Simulation summary

monoclinic hafnia in P2₁/c, no. 14, N–Zr complex (Nᵢ–Zr_{Hf}), charge +3, atom: Zr with 6 O at 1.99 to 2.31 Å and 1 N at 2.36 Å, part of the defect
functional: r2SCAN
QTAIM atomic charge of Zr in the ground state: 2.58 e